DFT results

r2SCAN meta-GGA gives Os1 Si3 Tb3 (C2/m) (remark: 4f moments left out; the magnetic order is undecided) a largest atomic moment of 0.10 μB, a magnetisation of 0.04 T and a size of the spin polarisation at Fermi level of 39 %.
r2SCAN meta-GGA predicts that Mg1 O4 Sn1 Zn1(001) surface (P4122) (remark: may be polar) has a surface energy of 1.82 J/m2.
r2SCAN+rVV10 predicts that ordered Hg0.5Cd0.5Se (P-421m) has a shear modulus of 14 GPa and a Young's modulus of 36 GPa.
r2SCAN0 predicts that Ba16Zr7RuO32 (P4/mmm) has a calculated band gap of 3.51 eV.
r2SCAN meta-GGA gives an interstitial helium atom in Ir2 Ni1 (Immm) a binding energy of one added He atom of -4.88 eV, a volume that one added He atom takes up of 7.1 Å³ and a change of the cell's net moment with one He atom added of 1.58 μB.
In the lab, Zr5Si3 (P63/mcm) shows a band gap of 0 eV (a metal, no gap). r2SCAN+rVV10 gives Mn5Si3-type Zr5Si3 (P63/mcm) a calculated band gap of 0.00 eV.
r2SCAN meta-GGA predicts that Ca23 Hf4 Ni1 O32 (Cmmm) (remark: the magnetic order is undecided) has a net magnetic moment of 0.03 μB/atom.
r2SCAN meta-GGA predicts that the (011) surface of TaVW (Imma) has a surface energy of 3.50 J/m2.
r2SCAN meta-GGA predicts that Pt(111) surface (Fm-3m) has an adsorption energy of H by r2SCAN of -0.54 eV, an adsorption energy of CO by r2SCAN of -1.91 eV and an adsorption energy of H less that of CO by r2SCAN of 1.37 eV.
PBE0 gives Hg1 Mg16 O24 Sr7 (Fmm2) a volume of 12.1 Å³/atom.
r2SCAN meta-GGA gives eta6-Cu5Sn4(101) surface a surface energy of 0.88 J/m2.
a learned potential, on slabs that it relaxed and DFT didn't gives Li2 O3 Ru1 (C2/m) (face: (1 3 1)) a mean surface energy of the equilibrium shape, from slabs that a learned potential relaxed and DFT didn't of 1.24 J/m², a share of the equilibrium shape on its main form of face, from slabs that a learned potential relaxed and DFT didn't of 40.4 %, a flatness of the equilibrium shape, from slabs that a learned potential relaxed and DFT didn't of 1.16, an elongation of the equilibrium shape, from slabs that a learned potential relaxed and DFT didn't of 1.07, a sphericity of the equilibrium shape, from slabs that a learned potential relaxed and DFT didn't of 0.89 and a share of the equilibrium shape on {131}, from slabs that a learned potential relaxed and DFT didn't of 40 %.
BEEF-vdW, on RPBE's structures predicts that the (10-10) surface of InMo3Se3 (P63/m) (slab: large) (remark: relaxed again to a volume 9% larger than its try's) has an adsorption energy of C by BEEF-vdW of 3.28 eV.
G0W0 from r2SCAN, before the exciton gives Mg1 O7 S2 (P-1) a calculated band gap by G0W0, before the exciton of 10.17 eV.
r2SCAN meta-GGA gives Al1 Hf1 Mo1 (Amm2) a volume of 17.5 Å³/atom.
the study of adsorption in HSE06 (starting from r2SCAN's structures) predicts that Cu2 Ga2 Nd1(112) surface (I4/mmm) has an adsorption energy of S by HSE06 of -1.74 eV.